Calculated properties

| crystal | symmetry | system | functional | result |
|---|---|---|---|---|
| lutetium mercury oxide (Lu<sub>2</sub>HgO<sub>4</sub>) | C2/m, no. 12 | - | r²SCAN | bulk modulus K 132 GPa |
| In4PbBi3 | I4/mcm | (114) surface | r2SCAN+rVV10 | electron work function 4.2 eV |